transition-state theory on rev-vdW-DF2//r2SCAN+rVV10 (no better than guessing on published processes) run on pristine TiN(100) against an amorphous SiO2 surface carrying 4.1 OH groups per nm², initial uptake of bis(ethylbenzene)molybdenum after the inhibitor (dimethylamino)trimethylsilane (100 Pa; a full layer wherever it stays), precursor at 10 Pa (remark: this method missed its lab check on sticking probabilities; first steps on ideal surfaces, not a film's selectivity; one patch of a glass that a learned potential made; the limits are for a further step that takes 1 s or no time; the slab has a lower form; this approach missed its lab check on selectivity; uptake on SiO2 is rough; uptake on TiN(100) may be too high) finished: lower bound on log₁₀(r_TiN(100)/r_SiO2) at 150 °C = 36.0, lower bound on log₁₀(r_TiN(100)/r_SiO2) at 250 °C = 29.1, upper end of the estimated range of log10 of the TiN(100)-to-SiO2 uptake rate ratio at 150 °C = 46.0, upper end of the estimated range of log10 of the TiN(100)-to-SiO2 uptake rate ratio at 250 °C = 39.9